DFT results

[MS2] TaW (Cmmm): electronic DOS in a window of about ±0.2 eV centered on the Fermi energy = 0.714 states/eV per atom, avg. Fermi velocity vF = 6.641 10⁵ m/s
[LDA] TiSeTe, 2D sheet, using the HfSeTe cell parameters (remark: doubtful): electronic DOS in a window of about ±0.2 eV centered on the Fermi energy = 0.294 states/eV per atom
[r²SCAN] ZrTi (Pm-3m), using the ZrRh cell parameters: electronic DOS in a window of about ±0.2 eV centered on the Fermi energy = 1.702 states/eV per atom, avg. Fermi velocity vF = 3.694 10⁵ m/s
[AM05] K2NiF4-type K2CoF4 (I4/mmm): electronic DOS in a window of about ±0.2 eV centered on the Fermi energy = 0.703 states/eV per atom, spin polarization near EF = -99.98 %, largest atomic spin magnetic moment = 2.665 μ_B